DFT results

Crystal	Case	Method	Remark	Result
H_i near the a-HfO2/a-In3GaZn2O8 interface	6.2 Å into the amorphous HfO2 from interface 2, bonded to 1 O at charge +1, bonded to 3 Hf at charge -1	HISS	one site in one model; one charge is only metastable; the H stays a proton, with its electrons on the stack's own atoms; a charge may be bound only by the small cell; the same calculation in HSE06 missed its lab check	transition level above valence band of amorphous In3GaZn2O8 (+1/0) 6.62 eV
near-interface O vacancy with 2 N substituted for 2 O beside it, for amorphous Al2O3 on amorphous In3GaZn2O8	0.4 Å into the amorphous Al2O3 from interface 1	HISS	one site in one model; a broken-symmetry spin state; the same calculation in HSE06 missed its lab check	transition level above valence band of amorphous In3GaZn2O8 (+2/+1) 1.45 eV